First-principles data

Q: What does r²SCAN give for Ga3Cu12Ni (P63/mmc)?
A: The bulk modulus B0 is 157 GPa.

Task: estimate the r²SCAN result for Hf3ScN4 (P63/mmc).
Answer: elongation of the equilibrium morphology 1.33, flatness of the equilibrium crystal habit 1, fractional area of the dominant set of symmetry-equivalent faces on the Wulff polyhedron 34 %, average surface energy of the equilibrium crystal shape 2.14 J/m2, formation energy of a 5 nm nanoparticle -1.813 eV atom⁻¹ and Wadell sphericity of the Wulff polyhedron 0.94

Q: What does r²SCAN give for TiGeF6 (P-1)?
A: The calculated band-gap energy is 3.66 eV.

Task: estimate the GGA-PBEsol result for Sn3Ti (P42/mnm).
Answer: bulk modulus B0 72 GPa